At the r2SCAN level, NiRh (space group P4/mmm) shows a bulk modulus B of 229 GPa.
According to r2SCAN+rVV10, Zn$_{2}$CdTe$_{3}$ (space group Cc, No. 9) has a bulk modulus B of 49 GPa.
At the r2SCAN level, MgGa2SnN4 (space group I-4) shows a bulk modulus B of 164 GPa.
According to r2SCAN, Au$_{3}$LaSr (space group Cmcm, No. 63) has a bulk modulus B of 58 GPa.
According to r2SCAN, TiMg$_{3}$BaN$_{4}$ (space group Cm, No. 8) has a bulk modulus B of 114 GPa.
At the r2SCAN level, Be$_{2}$ZnTe$_{3}$ (space group Cc, No. 9) shows a bulk modulus B of 56 GPa.
At the r2SCAN+rVV10 level, AlYTeO$_{6}$ (space group P-31c, No. 163) shows a bulk modulus B of 169 GPa.
At the r2SCAN level, MgRb$_{6}$Br$_{8}$ (space group Fm-3m, No. 225) shows a bulk modulus B of 14 GPa.
At the r2SCAN+rVV10 level, La3SiTe2 (space group Fddd) shows a bulk modulus B of 59 GPa.
At the r2SCAN level, Sc4CoNi2 (space group R-3m) shows a bulk modulus B of 89 GPa.
According to r2SCAN, MoTi$_{3}$B$_{4}$ (space group Amm2, No. 38) has a bulk modulus B of 244 GPa.
According to r2SCAN, Ir$_{7}$Y$_{3}$B$_{2}$ (space group R-3m, No. 166) has a bulk modulus B of 226 GPa.